DFT results

| Formula | Space group | Theory | Second-order elastic constant C44 [GPa] | Poisson's ratio (Hill) |
|---|---|---|---|---|
| InAl5As6 | P-3m1 | MACE-MPA-0 (machine-learned potential) | 28.63 | 0.332 |